First-principles data

crystal & symmetry & system & method & remark & result & measured \\
\hline
ordered Hf0.5Ti0.5N & P4/mmm, No. 123 & - & r2SCAN & - & shear elastic modulus 182 GPa; Young modulus 451 GPa & - \\
SnS & P213, No. 198 & - & r2SCAN+rVV10 & - & ΔHf -0.40 eV per atom & SnS (Pnma): formation enthalpy -100 kJ/mol (298 K) \\
HfOS & P213 & temperature: 300 & r2SCAN+rVV10 & - & c-axis lattice thermal conductivity at 300 K from the Boltzmann transport equation with r2SCAN 9.63 W m⁻¹ K⁻¹ & - \\
Nb3C & Pmmn, No. 59 & - & r2SCAN & - & magnetic moment per atom 0.00 μB/atom & - \\
CaCu2Ga & Pna21, No. 33 & (210) face & r2SCAN & - & γ_surf 1.08 J/m² & - \\
ordered Ba2AuAs0.25P0.75 & Pm-3m, No. 221 & temperature: 300 & Boltzmann equation in r2SCAN+rVV10 & - & directionally averaged lattice thermal conductivity κL at 300 K from the r2SCAN phonon BTE 1.14 W m⁻¹ K⁻¹; worst-direction phonon thermal conductivity kph at 300 K (Boltzmann transport, r2SCAN) 1.14 W m⁻¹ K⁻¹; κL,max/κL,min at 300 K (r2SCAN, BTE) 1.00; mean fractional phonon linewidth at T = 300 K from r²SCAN Boltzmann transport calculations 3.36 % & - \\
Ca2AsF3 & P2221, No. 17 & - & r2SCAN & - & magnetic moment per atom 0.00 μB/atom & - \\
GaAl2Si4As3 & R3m, No. 160 & - & HSE06 & - & smallest vertical energy difference, up to 5 eV, between the electron band and the next band near the conduction band edge in HSE06 0.31 eV; HSE06-calculated limited DOS effective mass of electrons 1.98 m_0 & - \\
V2IrC & R-3m & - & a learned potential, on a structure that the potential relaxed and DFT didn't & - & V_MLIP (MLIP-relaxed geometry, not DFT-relaxed) 11.38 A^3/atom; E_f (MLIP energy and geometry, not DFT-relaxed) -0.538 eV per atom; machine-learned force field energy above the hull of competing phases (MLFF-optimised geometry, not optimised by DFT) 32 meV per atom & - \\
K2Pt2Ge & C2221, No. 20 & - & r2SCAN & - & magnetic moment per atom 0.00 μB/atom & - \\
Ga3Mo4Se11 & P321, No. 150 & - & HSEsol & - & V/N 22.8 A^3/atom & - \\
Zr2InC & R-3m, No. 166 & - & r2SCAN & - & V/N 18.4 A^3/atom & - \\
Cs8Pt & I4/m, No. 87 & - & r2SCAN, from the optical spectrum & - & free-carrier plasma energy 2.21 eV & - \\
Mg2BN2Br & P-6m2 & - & r2SCAN & - & V/N 14.3 A^3/atom & - \\
pyrite-type PbO2 & Pa-3 & (221) surface & r2SCAN & - & γ_surf 0.85 J/m² & - \\
Sr3PtAs2 & R-3c, No. 167 & temperature: 600, bands: hse06, carriers: electrons, doping: 19 & AMSET without the carriers' screening of phonons (r2SCAN's bands fitted to HSE06's, with spin-orbit coupling) & - & μn at 600 K from AMSET 3 cm²/(V s); second-best-axis μn at 600 K computed with AMSET 3 cm²/(V s); ratio of POP to total scattering rate for electrons in the pristine crystal at T = 600 K 96 %; Fröhlich scattering rate for electrons in the pristine material at 600 K 337.4 per ps; AMSET-calculated mobility at 600 K for an electron concentration of 10¹⁹ cm⁻³ 3 cm²/(V s); electrical conductivity at an electron concentration of 10¹⁹ cm⁻³ and 600 K (AMSET) 5 S/cm & - \\
Sc4Ga4Ti7GeNb4Sb4O48 & Cm, No. 8 & - & HSE06 & - & theoretical smallest direct gap 3.96 eV & - \\
PrRe2SiC & Cmcm, No. 63 & (001) face & r2SCAN & - & γ_surf 2.19 J/m² & - \\
La(N3)F2 & P21/m, No. 11 & - & r2SCANh & - & static dielectric constant 7.8 & - \\
HgSnF6 & P-1, No. 2 & carriers: electrons & HSE06 & - & smallest HSE06 direct gap between the first and second conduction bands near the band edge 2.17 eV; smallest vertical energy difference, up to 5 eV, between the electron band and the next band near the conduction band edge in HSE06 2.17 eV & - \\
Tl2PdAs4Se8 & C2/c, No. 15 & (201) face & r2SCAN+rVV10 & may be polar & γ_surf 0.29 J/m² & - \\
ordered TlAgHg0.5Zn1.5As2Se6 & P1, No. 1 & - & r2SCAN & - & V/N 28.7 A^3/atom & - \\
Tl2Ca2O5 & C2/m & temperature: 300 & HSE06 & - & component of the lattice thermal conductivity tensor along c at 300 K (DFT-HSE06, BTE) 1.44 W m⁻¹ K⁻¹ & - \\
Ba4ZnGa12Ge4P6 & I-43m, No. 217 & temperature: 600, bands: hse06, carriers: electrons, doping: 19 & AMSET without the carriers' screening of phonons (r2SCAN's bands fitted to HSE06's, with spin-orbit coupling) & - & μn at 600 K from AMSET 34 cm²/(V s); second-best-axis μn at 600 K computed with AMSET 34 cm²/(V s); ratio of POP to total scattering rate for electrons in the pristine crystal at T = 600 K 99 %; Fröhlich scattering rate for electrons in the pristine material at 600 K 85.0 per ps; AMSET-calculated mobility at 600 K for an electron concentration of 10¹⁹ cm⁻³ 32 cm²/(V s); electrical conductivity at an electron concentration of 10¹⁹ cm⁻³ and 600 K (AMSET) 51 S/cm & - \\